Simulation summary

According to r2SCAN meta-GGA, a neutral La self-interstitial in La2Mg2Sb2N (space group I4/mmm, #139) (35-atom simulation cell, with respect to the elemental phases) has a defect formation energy of 3.27 eV.
According to DFT-LDA, a neutral H interstitial defect in ordered CdS0.875Se0.125 (space group R3m, #160) (48-atom simulation cell, with respect to the elemental phases) (remark: doubtful: it includes the strain energy of another functional's geometry) has a defect formation energy of 1.36 eV.
At the r2SCAN meta-GGA level, a neutral Au-on-Sc antisite in ScVAu4 (space group P4/mmm) (24-atom cell, from the pure elements) shows a defect formation energy of 3.01 eV.
At the DFT (PBEsol) level, a neutral Ba self-interstitial in Ga3Ba2Si (space group P-6m2, #187) (24-atom simulation cell, with respect to the elemental phases) shows a defect formation energy of 2.10 eV.
At the HSE06 hybrid DFT level, a neutral Te antisite on the S site in a sheet of Ga3In3STe5 (60-atom simulation cell, with respect to the elemental phases) shows a defect formation energy of 0.25 eV.
According to r2SCAN meta-GGA, a neutral Rh vacancy (11-fold site) in SrRh6Sn3As (space group P-6m2) (33-atom cell, from the pure elements) has a defect formation energy of 1.40 eV.
According to HSE06 hybrid DFT, a neutral vacancy on the Ni sublattice in Ni2Cr (space group I4/mmm, #139) (in the nickel-rich limit, using a cell of 27 atoms) (remark: doubtful: it includes the strain energy of another functional's geometry) has a defect formation energy of 1.77 eV.
At the r²SCAN+rVV10 level, a neutral Fe antisite on the Sn site in Sn2Ga3FeSc3 (space group P-62m, #189) (27-atom simulation cell, with respect to the elemental phases) shows a defect formation energy of 2.04 eV.
According to HSE06 hybrid DFT, a neutral Ge antisite on the Zr site (site 1 of 2) in TiZr2GeO8 (space group P1, #1) (36-atom simulation cell, with respect to the elemental phases) has a defect formation energy of 6.17 eV.
At the r²SCAN+D3(BJ) level, a neutral S vacancy (site 1 of 2) in Ga8Te3Se3S2 (space group Cm) (32-atom cell, from the pure elements) (remark: doubtful: it includes the strain energy of another functional's geometry) shows a defect formation energy of 3.45 eV.
According to r2SCAN meta-GGA, a neutral Cu-on-Mg antisite in MgCu2GeSe4 (space group I-42m) (32-atom cell, from the pure elements) has a defect formation energy of 2.30 eV.
According to r2SCAN meta-GGA, a neutral Ta antisite on the Co site (next to 8 Co, 1 Nb and 3 Ta) in ordered Ta0.75Nb0.25Co3 (space group P-6m2, #187) (48-atom simulation cell, with respect to the elemental phases) (remark: doubtful: the cells may be in different spin or electronic states, so their differences needn't come from the stated change) has a defect formation energy of 1.13 eV.
According to DFT (PBEsol), a neutral Sb antisite on the Hf site in hafnium diantimonide (HfSb2) (space group P4/nmm, #129) (in the antimony-rich limit, using a cell of 24 atoms) has a defect formation energy of 1.07 eV.
According to r2SCAN meta-GGA, a neutral vacancy on the Pt sublattice (site 2 of 3) in Pt5Co4Fe (space group Pmmm, #47) (40-atom simulation cell, with respect to the elemental phases) has a defect formation energy of 2.13 eV.
According to DFT (PBEsol), a neutral vacancy on the Co sublattice (5-fold site) in ZnCo3Y2Ge4 (space group P-4m2, #115) (30-atom simulation cell, with respect to the elemental phases) has a defect formation energy of 0.56 eV.
At the r2SCAN meta-GGA level, a neutral Ti vacancy (site 1 of 3) in Ti5O (space group C2/c) (36-atom cell, Ti-rich) shows a defect formation energy of 2.81 eV.